DFT results

ωB97X-D3(BJ) run on gaseous MnO(OH)⁻, sextet, anion of: hydroxooxomanganese finished: harmonic frequency ω_1 (of 6 modes, lowest first) = 114 1/cm, harmonic frequency ω_2 (of 6 modes, lowest first) = 119 1/cm, harmonic frequency ω_3 (of 6 modes, lowest first) = 498 1/cm, harmonic frequency ω_4 (of 6 modes, lowest first) = 531 1/cm, harmonic frequency ω_5 (of 6 modes, lowest first) = 805 1/cm, harmonic frequency ω_6 (of 6 modes, lowest first) = 3915 1/cm
LAK on r²SCAN geometries run on amorphous Ga-Zn oxide (Ga:Zn = 1:2), O atom (bonded to 1 Ga and 3 Zn; 2.85 Å from the defect) (the lower in coupling of 2 such) at an O vacancy holding two H (charge +2; as one H on metal and a hydroxyl; the missing O was bonded to 2 Ga and 1 Zn; nearest metals Ga at 1.8 Å, Ga at 1.9 Å, Zn at 2.3 Å, Zn at 2.7 Å and Zn at 3.6 Å) (remark: such values missed their lab check; a learned potential made the glass) finished: nuclear quadrupole coupling constant C_Q of ¹⁷O = -2.53 MHz
DFT-PBEsol run on wurtzite Al0.75Sc0.25N doped with Zr (6.25% of cation sites), charge-compensated by cation vacancies (2.08% of cation sites), (0001) growth plane, +1% biaxial strain, one quasi-random Al32Sc12Zr3N48 simulation cell, free of domain walls (remark: the same calculation in r2SCAN+rVV10 missed its lab check) finished: d33,eff of a clamped film along the film normal = 19.05 pm/V
HSE06-D3(BJ)//r²SCAN+rVV10 run on β-Si3N4(0001) with NH2 and NH coverages of 6.0 and 6.0 nm⁻², etch step (*N)2(*NH)Ti(NH2) + HF(g) + H2O(g) → (*N)2(*NH)TiF + H2O(g) + NH3(g) (HF replacing NH2, with H2O as the proton's relay; Ti in place of the reacting Si atom), simulation cell of 1.50 nm² finished: theoretical initial thin-slab band gap including surface states = 4.12 eV, E_HOMO (slab, before reaction, vs. vacuum) = -4.87 eV, pre-reaction lowest unoccupied energy level of the slab with respect to vacuum = -0.75 eV, theoretical electronic gap of the thin product slab (surface states included, no gas-phase products present) = 4.07 eV, top of the slab's occupied states relative to vacuum at the end of the step, with any evolved gas removed = -5.10 eV, slab LUMO energy vs. vacuum after reaction, with any gas-phase product removed = -1.03 eV